Simulation summary

Formula	System	Functional	Remark	Result
carbon-doped oxide (SiCOH) with one CH3 per Si (amorphous Si22C22O33H66 model)	reaction Si-O + H2S → Si-SH + H-O of one molecule with one Si-O bond, one bond chosen as representative, 1.63 Å long, coordination 3 O + 1 C at the attacked Si and 2 Si at the leaving O, angle at that O 133°	rev-vdW-DF2 on r²SCAN+rVV10 geometries	barely checked against measurements; the glass is a bond-switching model; probably about 0.2 eV too low, to judge by coupled cluster on molecules	relative TS energy ΔETS (w.r.t. the gas-phase reactant and guest-free glass) 1.69 eV; transition-state energy above the molecule's lowest state beside the bond 1.68 eV
Si(100)-(2×1) slab fully H-capped at the dimers, one H per dimer atom	etch step (*Si)2SiI2 + I(g) → (*Si)SiI3 + *Si• (I• breaking the Si-Si back bond; once the site has reacted with 1 HI), 1.18 nm² surface cell	HSE06-D3(BJ)//r²SCAN+rVV10 with a CCSD(T) cluster correction	this method missed its lab check on barriers; a barrierless path may exist; a structure isn't fully relaxed; its electronic state is in doubt; semilocal DFT tends to lower or remove radicals' barriers; without the halogen atom's spin-orbit coupling	relative energy of the transition state, with the separated reactants as zero -0.07 eV
GeSe (amorphous)	reaction Ge-Ge + HCl → Ge-Cl + H-Ge of one molecule with one Ge-Ge bond, minimum from a search over such bonds	r²SCAN+rVV10	barely checked against measurements; a learned potential made the glass; probably about 0.2 eV too low, to judge by coupled cluster on molecules; the molecule may have easier ways to react; the attacked bond doesn't fully break	relative TS energy ΔETS (w.r.t. the gas-phase reactant and guest-free glass) 0.70 eV
GeS2 (amorphous)	reaction Ge-S + H2 → Ge-H + H-S of one molecule with one Ge-S bond, one bond chosen for a low-lying TS, d(Ge–S) = 2.33 Å, ∠Ge–S–Ge = 76° and 81° from this bond, 4 S on the attacked Ge, 3 Ge on the leaving S	r²SCAN on r²SCAN+rVV10 geometries	barely checked against measurements; a learned potential made the glass; probably about 0.2 eV too low, to judge by coupled cluster on molecules; a higher saddle may lie on the way	relative TS energy ΔETS (w.r.t. the gas-phase reactant and guest-free glass) 0.68 eV; transition-state energy above the molecule's lowest state beside the bond 0.63 eV
borosilicate glass with four B to 15 Si (modelled as Si30B8O72)	reaction B-O + H2 → B-H + H-O of one molecule with one B-O bond, at one 1.36 Å bond picked as typical, with the attacked B bonded to 3 O, and the leaving O to 1 B and 1 Si at an angle of 149° to the bond	r²SCAN+rVV10	barely checked against measurements; the glass is a bond-switching model; probably about 0.2 eV too low, to judge by coupled cluster on molecules	relative TS energy ΔETS (w.r.t. the gas-phase reactant and guest-free glass) 2.03 eV; transition-state energy above the molecule's lowest state beside the bond 2.12 eV
amorphous InGaZnO4	reaction Zn-O + H2 → Zn-H + H-O of one molecule with one Zn-O bond, at one 1.99 Å bond picked as typical, with the attacked Zn bonded to 4 O, and the leaving O to 3 Zn and 1 In at angles of 107°, 108° and 126° to the bond	r²SCAN+rVV10	barely checked against measurements; a learned potential made the glass; other bonds change too; probably about 0.2 eV too low, to judge by coupled cluster on molecules; the search is unsure in glasses with a metal; reducing the cations instead may be far more favourable	relative TS energy ΔETS (w.r.t. the gas-phase reactant and guest-free glass) 1.51 eV; transition-state energy above the molecule's lowest state beside the bond 0.76 eV
hydrogenated amorphous silicon (a-Si:H) containing 10% hydrogen (H12Si108 supercell)	reaction Si-Si + CH3OH → Si-OCH3 + H-Si of one molecule with one Si-Si bond, at one 2.45 Å bond picked for a low transition state, with the attacked Si bonded to 1 H and 3 Si, and the leaving Si to 4 Si at angles of 109°, 119° and 122° to the bond	r²SCAN+rVV10	barely checked against measurements; a learned potential made the glass; some cells of the glass have a lower form; probably about 0.2 eV too low, to judge by coupled cluster on molecules	relative TS energy ΔETS (w.r.t. the gas-phase reactant and guest-free glass) 0.64 eV
Ta2O5 (amorphous)	reaction Ta-O + CH3OH → Ta-OCH3 + H-O of one molecule with one Ta-O bond, one representative site, d(Ta–O) = 1.84 Å, ∠Ta–O–Ta = 145°, attacked Ta bound to 6 O, leaving O to 2 Ta	rev-vdW-DF2 on r²SCAN+rVV10 geometries	barely checked against measurements; a learned potential made the glass; other bonds change too; probably about 0.2 eV too low, to judge by coupled cluster on molecules; the search is unsure in glasses with a metal; the attacked bond doesn't fully break; includes a lasting rearrangement of the glass; a higher saddle may lie on the way; the search may have missed a lower form	relative TS energy ΔETS (w.r.t. the gas-phase reactant and guest-free glass) 1.94 eV
amorphous Y2O3	reaction Y-O + H2 → Y-H + H-O of one molecule with one Y-O bond, lowest found in a search over such bonds	rev-vdW-DF2 on r²SCAN+rVV10 geometries	barely checked against measurements; a learned potential made the glass; probably about 0.2 eV too low, to judge by coupled cluster on molecules; the search is unsure in glasses with a metal; the molecule may have easier ways to react	relative TS energy ΔETS (w.r.t. the gas-phase reactant and guest-free glass) 0.33 eV
amorphous SiOCN with 11 at.% H (Si40O40N18C10H14 model)	reaction Si-N + CH3OH → Si-OCH3 + H-N of one molecule with one Si-N bond, minimum from a search over such bonds	PBE0-D3(BJ) on r²SCAN+rVV10 geometries	barely checked against measurements; the glass is a bond-switching model; probably about 0.2 eV too low, to judge by coupled cluster on molecules; the attacked bond doesn't fully break	relative TS energy ΔETS (w.r.t. the gas-phase reactant and guest-free glass) 0.12 eV
borophosphosilicate glass (BPSG) with 3 B and 2 P atoms per 14 Si atoms (Si28B6P4O75 cell)	reaction Si-O + CH3OH → Si-OCH3 + H-O of one molecule with one Si-O bond, 3 typical bonds, averaged	r²SCAN+rVV10	barely checked against measurements; the glass is a bond-switching model; probably about 0.2 eV too low, to judge by coupled cluster on molecules; at some sites a higher saddle may lie on the way	relative TS energy ΔETS (w.r.t. the gas-phase reactant and guest-free glass) 1.64 eV; transition-state energy above the molecule's lowest state beside the bond 1.58 eV
porous low-k organosilicate glass (SiCOH) with two methyl groups per three Si atoms (simulated as Si27C18O45H54)	reaction Si-CH3 + H2S → Si-SH + CH4 of one molecule with one Si-CH3 bond, one representative site, d(Si–C) = 1.84 Å, attacked Si bound to 3 O + 1 C, leaving C to 3 H + 1 Si, ∠Si–C–X = 110°, 111°, 111°	PBE0-D3(BJ) on r²SCAN+rVV10 geometries	barely checked against measurements; the glass is a bond-switching model; probably about 0.2 eV too low, to judge by coupled cluster on molecules	relative TS energy ΔETS (w.r.t. the gas-phase reactant and guest-free glass) 2.23 eV; transition-state energy above the molecule's lowest state beside the bond 2.63 eV
silicon-rich a-SiN:H ([H] = 13 at.%, cell composition Si52N56H16)	reaction Si-Si + NH3 → Si-NH2 + H-Si of one molecule with one Si-Si bond, minimum from a search over such bonds	PBE0-D3(BJ) on r²SCAN+rVV10 geometries	barely checked against measurements; the glass is a bond-switching model; probably about 0.2 eV too low, to judge by coupled cluster on molecules; a higher saddle may lie on the way	relative TS energy ΔETS (w.r.t. the gas-phase reactant and guest-free glass) 0.35 eV
non-crystalline silicon oxycarbide containing 9 atom % C but no H (simulation cell Si42C10O64)	reaction Si-O + H2S → Si-SH + H-O of one molecule with one Si-O bond, one bond chosen as representative, 1.66 Å long, coordination 3 O + 1 C at the attacked Si and 2 Si at the leaving O, angle at that O 129°	rev-vdW-DF2 on r²SCAN+rVV10 geometries	barely checked against measurements; the glass is a bond-switching model; probably about 0.2 eV too low, to judge by coupled cluster on molecules; a higher saddle may lie on the way	relative TS energy ΔETS (w.r.t. the gas-phase reactant and guest-free glass) 2.41 eV; transition-state energy above the molecule's lowest state beside the bond 2.83 eV
GeO2 (amorphous)	reaction Ge-O + NH3 → Ge-NH2 + H-O of one molecule with one Ge-O bond, minimum from a search over such bonds	PBE0-D3(BJ) on r²SCAN+rVV10 geometries	barely checked against measurements; a learned potential made the glass; probably about 0.2 eV too low, to judge by coupled cluster on molecules; not counting bonds whose product is barely a minimum	relative TS energy ΔETS (w.r.t. the gas-phase reactant and guest-free glass) 0.01 eV
amorphous Al3O3N	reaction Al-N + NH3 → Al-NH2 + H-N of one molecule with one Al-N bond, mean over 2 typical bonds	PBE0-D3(BJ) on r²SCAN+rVV10 geometries	barely checked against measurements; a learned potential made the glass; probably about 0.2 eV too low, to judge by coupled cluster on molecules; the search is unsure in glasses with a metal; the molecule may have easier ways to react; at some sites the attacked bond doesn't fully break; at some sites it includes a lasting rearrangement of the glass	relative TS energy ΔETS (w.r.t. the gas-phase reactant and guest-free glass) 3.21 eV